Simulation summary

compound & case & theory & remark & mean Bader charge per added oxygen atom bonded to 4 Nb [e] & mean length of the O-Nb bonds formed by added O with Nb coordination number 4 [angstrom] \\
\hline
initially bare NbN (100) (10.3 nm⁻² N → O) & simulation cell with a 0.78 nm² cross-section parallel to the surface & r2SCAN+rVV10 & a rebuilt layer, which a real surface needn't reach & -1.30 & 2.190 \\